formula & case & functional & remark & result \\
\hline
dissociation of adsorbed CH$_{3}$CCCCH into adsorbed CH$_{2}$CCCCH and H on Mo(110) & - & rev-vdW-DF2 & this method missed its lab check & reaction barrier measured from the adsorbed reactant 0.62 eV; transition-state energy referenced to the vapour-phase reactant -5.02 eV \\
CH$_{2}$NH* → CH$_{2}$N* + H* on the Al-terminated RuAl(100) surface & - & r2SCAN+rVV10//rev-vdW-DF2 & the same calculation in rev-vdW-DF2 missed its lab check & reaction barrier measured from the adsorbed reactant 1.73 eV; transition-state energy referenced to the vapour-phase reactant 0.04 eV \\
TaH* dissociation to Ta* and H* on the Si-terminated TaSi$_{2}$(10-12) surface & - & RPBE//rev-vdW-DF2 & the surface itself rearranges & reaction barrier measured from the adsorbed reactant 0.33 eV \\
the reaction MoNI2* → MoNI* + I* on Mo/N-terminated β-Mo2N(001) & - & optB88-vdW//rev-vdW-DF2 & the same calculation in rev-vdW-DF2 missed its lab check; the saddle has no imaginary mode on a rigid slab & reaction barrier measured from the adsorbed reactant 0.01 eV \\
reaction NH3* → NH2* + H* on Ru(0001) precovered with 1.9 chd per nm² & 1.59 nm² cell, chd: 1,3-cyclohexadiene & RPBE//rev-vdW-DF2 & - & reaction barrier measured from the adsorbed reactant 1.24 eV; reverse activation barrier from the separately adsorbed products 1.48 eV \\
decomposition of adsorbed Rh(C2H4)Cl2 to adsorbed RhCl2 and adsorbed C2H4 on Al/Rh-terminated RhAl(110) & - & optB88-vdW//rev-vdW-DF2 & the same calculation in rev-vdW-DF2 missed its lab check; DFT didn't follow the whole path & reaction barrier measured from the adsorbed reactant 0.57 eV \\
dissociation of adsorbed CH$_{2}$CHCH$_{2}$ into adsorbed CH$_{2}$CHCH and H on Ni(111) & - & rev-vdW-DF2 & this method missed its lab check & reaction barrier measured from the adsorbed reactant 0.55 eV \\
elementary step SiFCH3* → SiCH3* + F* on the Si-terminated (011) surface of PtSi (axes b < a < c) & - & RPBE//rev-vdW-DF2 & - & reaction barrier measured from the adsorbed reactant 0.77 eV \\